Computed values

With r2SCAN, we obtain for GaSbO₄ (space group P2₁/c) a mean phonon frequency (Ga) of 225 cm-1, a mean phonon frequency (Sb) of 248 cm-1 and a mean phonon frequency (O) of 491 cm-1.
With r2SCAN, we obtain for ScGeNbO₆ (space group P4₂nm) a mean phonon frequency (Sc) of 276 cm-1, a mean phonon frequency (Ge) of 261 cm-1, a mean phonon frequency (Nb) of 245 cm-1 and a mean phonon frequency (O) of 459 cm-1.
With r2SCAN, we obtain for CaCuSb (space group P63/mmc) a mean phonon frequency (Ca) of 151 cm-1, a mean phonon frequency (Cu) of 130 cm-1 and a mean phonon frequency (Sb) of 119 cm-1.
With r2SCAN, we obtain for Ti₄N₃ (space group R3̄m) a mean phonon frequency (Ti) of 270 cm-1 and a mean phonon frequency (N) of 538 cm-1.
Calculations on Cu2ScO4 (space group C2/c) with r2SCAN yield a mean phonon frequency (Cu) of 257 cm-1, a mean phonon frequency (Sc) of 242 cm-1 and a mean phonon frequency (O) of 455 cm-1.
With r2SCAN, we obtain for melilite-type La₂Be₂GeO₇ a mean phonon frequency (La) of 141 cm-1, a mean phonon frequency (Be) of 643 cm-1, a mean phonon frequency (Ge) of 306 cm-1 and a mean phonon frequency (O) of 448 cm-1.
Calculations on CaY₂Ge₄O₁₂ (space group Cmme) with r2SCAN yield a mean phonon frequency (Ca) of 219 cm-1, a mean phonon frequency (Y) of 184 cm-1, a mean phonon frequency (Ge) of 296 cm-1 and a mean phonon frequency (O) of 463 cm-1.
With r2SCAN, we obtain for ZrO₂ (space group Pnma) a mean phonon frequency (Zr) of 231 cm-1 and a mean phonon frequency (O) of 456 cm-1.
With r2SCAN, we obtain for CaSeO₃ (space group Pnma) a mean phonon frequency (Ca) of 209 cm-1, a mean phonon frequency (Se) of 255 cm-1 and a mean phonon frequency (O) of 412 cm-1.
Calculations on Ni₂P₅O₁₅ (space group P2/c) with r²SCAN+U yield a mean phonon frequency (Ni) of 208 cm-1, a mean phonon frequency (P) of 602 cm-1 and a mean phonon frequency (O) of 520 cm-1.
With r2SCAN, we obtain for Na₅Hf₂F₁₃ (space group C2/m) a mean phonon frequency (Na) of 187 cm-1, a mean phonon frequency (Hf) of 173 cm-1 and a mean phonon frequency (F) of 296 cm-1.
Calculations on CaBi₆O₄(PO₄)₄ (space group P1̄) with r2SCAN yield a mean phonon frequency (Ca) of 182 cm-1, a mean phonon frequency (Bi) of 102 cm-1, a mean phonon frequency (P) of 629 cm-1 and a mean phonon frequency (O) of 461 cm-1.
Calculations on SrSnSiO5 (space group C2/c) with r2SCAN yield a mean phonon frequency (Sr) of 138 cm-1, a mean phonon frequency (Sn) of 214 cm-1, a mean phonon frequency (Si) of 575 cm-1 and a mean phonon frequency (O) of 476 cm-1.
Calculations on Ba₂La₂Se₅ (space group Cmce) with r²SCAN+rVV10 yield a mean phonon frequency (Ba) of 89 cm-1, a mean phonon frequency (La) of 103 cm-1 and a mean phonon frequency (Se) of 123 cm-1.
With r2SCAN, we obtain for Ca₃Ga₅ (space group Cmcm) a mean phonon frequency (Ca) of 161 cm-1 and a mean phonon frequency (Ga) of 136 cm-1.
With r2SCAN, we obtain for Ca2NbWN5 (space group Cmc21) a mean phonon frequency (Ca) of 209 cm-1, a mean phonon frequency (Nb) of 225 cm-1, a mean phonon frequency (W) of 191 cm-1 and a mean phonon frequency (N) of 508 cm-1.